Computed values

- ordered Zr0.75Ti0.25O2 [No. 121]: LDA calculated widest band gap in the vicinity of the Fermi level 3.331 eV, calculated energy gap between occupied and unoccupied states 3.331 eV
- ordered Hf1.5Ti1.5N2O3 [No. 38]: HSE06 calculated widest band gap in the vicinity of the Fermi level 3.161 eV, calculated energy gap between occupied and unoccupied states 3.161 eV
- ordered Sn0.5Si0.5C [No. 115], neutral Sn-site vacancy, 32-atom cell: MS2 calculated widest band gap in the vicinity of the Fermi level 0.897 eV, calculated energy gap between occupied and unoccupied states 0.188 eV
- MoGa2O6 [No. 136], Si on the Ga site, 1 in 8: PBEsol0 (remark: doubtful) calculated widest band gap in the vicinity of the Fermi level 1.299 eV, net spin magnetic moment per cell 1 μB
- Mg2Cd2Se3Te [P3m1], neutral Cd vacancy (next to 4 Se), 32-atom cell: PBE+D3(BJ) (remark: doubtful: the moment doesn't fit the electron count, so bands are partly filled on this k-mesh) calculated widest band gap in the vicinity of the Fermi level 1.117 eV, calculated energy gap between occupied and unoccupied states 0.000 eV
- ordered Mg0.2Cd0.8Se0.6Te0.4 [No. 8], Ga on the Cd site (site 4 of 4), 1 in 12: r2SCAN calculated widest band gap in the vicinity of the Fermi level 1.027 eV, calculated energy gap between occupied and unoccupied states 0.000 eV
- ordered In0.75Ga0.25Se0.5S0.5 [No. 156], neutral interstitial In, 32-atom cell: LDA calculated widest band gap in the vicinity of the Fermi level 0.522 eV, calculated energy gap between occupied and unoccupied states 0.000 eV
- spinel ZnGa2O4 [Fd-3m]: HSE06@PBE calculated widest band gap in the vicinity of the Fermi level 3.993 eV, calculated energy gap between occupied and unoccupied states 3.993 eV
- Sc6InN7 [C2/m], S substituting for N (site 2 of 4), 1 in 14: PBEsol calculated widest band gap in the vicinity of the Fermi level 0.436 eV, calculated energy gap between occupied and unoccupied states 0.000 eV
- Ge2SiN4 [No. 6]: HSE06@PBE calculated widest band gap in the vicinity of the Fermi level 4.202 eV, calculated energy gap between occupied and unoccupied states 4.202 eV
- Sb6SeTe8 [No. 1]: HSE06 calculated widest band gap in the vicinity of the Fermi level 0.617 eV, calculated energy gap between occupied and unoccupied states 0.617 eV
- ordered ZrGe0.5Si0.5O4 [No. 82], neutral Ge-on-Zr antisite defect (site 2 of 2), 24-atom cell: HSE03 (remark: doubtful) calculated widest band gap in the vicinity of the Fermi level 2.722 eV
- GeSi2N4 [No. 9]: HSE06@PBE calculated widest band gap in the vicinity of the Fermi level 4.727 eV, calculated energy gap between occupied and unoccupied states 4.727 eV
- ordered In0.25Ga0.75Te0.25Se0.75 [No. 1]: HSE06 calculated widest band gap in the vicinity of the Fermi level 1.185 eV, calculated energy gap between occupied and unoccupied states 1.185 eV
- ZnTe [I-4m2], I substituting for Te, under -1.2% of biaxial strain in the (001) plane, 25% I: PBE calculated widest band gap in the vicinity of the Fermi level 0.877 eV, calculated energy gap between occupied and unoccupied states 0.000 eV; vs experiment: undoped ZnTe (phase not stated): band gap = 2.25 eV (direct, mainly room-temperature values)
- ordered W0.5Mo0.5O3 [No. 103], neutral Mo-on-W antisite defect, 32-atom cell: LDA calculated widest band gap in the vicinity of the Fermi level 0.682 eV, calculated energy gap between occupied and unoccupied states 0.682 eV
- Au2O3 (gold sesquioxide) [No. 43], neutral O-site vacancy (2-fold site), 30-atom cell: r2SCAN calculated widest band gap in the vicinity of the Fermi level 0.858 eV, calculated energy gap between occupied and unoccupied states 0.858 eV
- ordered Ge1.5Si1.5N4 [No. 44], neutral N-site vacancy (site 3 of 4), 28-atom cell: revPBE calculated widest band gap in the vicinity of the Fermi level 1.296 eV, calculated energy gap between occupied and unoccupied states 0.000 eV
- AlGa2As3 [No. 8], neutral As-on-Al antisite defect, 30-atom cell: HSE06 (remark: doubtful) calculated widest band gap in the vicinity of the Fermi level 0.914 eV, calculated energy gap between occupied and unoccupied states 0.914 eV
- ordered Hf0.75Zr0.25O2 [No. 10]: HSE06 calculated widest band gap in the vicinity of the Fermi level 5.454 eV, calculated energy gap between occupied and unoccupied states 5.454 eV
- LuTaO4 (lutetium orthotantalate) [No. 13], Sc on the Lu site, 1 in 4: PBE calculated widest band gap in the vicinity of the Fermi level 4.229 eV, calculated energy gap between occupied and unoccupied states 4.229 eV
- ordered InP0.5As0.5 [No. 160], neutral P-site vacancy, 28-atom cell: PBE calculated widest band gap in the vicinity of the Fermi level 0.468 eV, calculated energy gap between occupied and unoccupied states 0.000 eV
- NaAuF4 (sodium tetrafluoroaurate(III)) [No. 140]: PBEsol calculated widest band gap in the vicinity of the Fermi level 2.115 eV, calculated energy gap between occupied and unoccupied states 1.957 eV
- Ge2CO2 [No. 119], N on the O site, under -0.5% of biaxial strain in the (001) plane (on the ordered crystal's own axes), 1 in 10: PBE0@PBE calculated widest band gap in the vicinity of the Fermi level 3.232 eV, calculated energy gap between occupied and unoccupied states 3.232 eV, net spin magnetic moment per cell 1 μB, maximum atom-resolved spin moment 0.296 μB